DFT results

formula, space group, theory, volume [Å³ per atom]
GaPt₂Mg₃Li₂, "P4̄m2, No. 115", DFT (r2SCAN), 15.6
AuTm₂, "Pnma, No. 62", DFT (r2SCAN), 24.7
SrLiCsBr₄, "P2₁/m, No. 11", r²SCAN+rVV10, 33.1
VCo₃Se₄, "R3m, No. 160", DFT (r2SCAN), 20.9